Calculated properties

Formula & Symmetry & System & Functional & EA [eV] \\
\hline
SrAl2As2 & P63/mmc & (11-20) surface, 8.0 Å film & vdW-DF2 & 3.48 \\
orthorhombic YbCeSe3 (ytterbium cerium selenide) & Cmcm & (100) slab, thickness t = 8.0 Å & PBEsol & 4.68 \\
orthorhombic Si3C2Ge & Pmn21 & (100) slab, thickness t = 9.3 Å & r2SCAN & 4.71 \\
hexagonal Ca2AgAuAs2 (calcium silver gold arsenide) & P-6m2 & (11-20) slab, thickness t = 4.4 Å & LDA & 3.48 \\
ScPdP & Pnma & (010) surface, 7.6 Å film & r²SCAN+SOC & 3.78 \\
SnTeS4 & - & neutral vacancy on the tellurium sublattice in a sheet, 36 atoms per supercell & HSE06 & 6.22 \\
orthorhombic Ge3O4 & Pbam & (010) slab, thickness t = 20.9 Å & r2SCAN & 3.85 \\
Ca2MoN3 & P-1 & (100) surface, 9.8 Å film & r2SCAN & 1.73 \\
BaMg2O3 & Immm & (100) surface, 8.9 Å film & LDA & 2.20 \\
tetragonal AgBiF4 (silver bismuth fluoride) & P4/mmm & (101) slab, thickness t = 6.5 Å & r2SCAN & 3.45 \\
LaLuO3 & P3m1 & (11-20) surface, 5.6 Å film & HSE06 & 1.32 \\
orthorhombic SnPb4S4Se & Imm2 & (010) slab, thickness t = 11.8 Å & r2SCAN & 3.03 \\
trigonal HgCd2SSe2 & P3m1 & (11-20) slab, thickness t = 4.3 Å & PBEsol & 3.98 \\
orthorhombic CdZnTe2 (cadmium zinc telluride) & Pmc21 & (110) slab, thickness t = 7.7 Å & HSE12 & 3.32 \\
orthorhombic PbBrI & Pnma & (110) slab, thickness t = 10.0 Å & r²SCAN+rVV10 & 3.30 \\
W3Mo2S10 (tungsten molybdenum sulfide) & - & neutral vacancy on the sulfur sublattice (site 4 of 5) in a sheet, 30 atoms per supercell & BLYP & 4.34 \\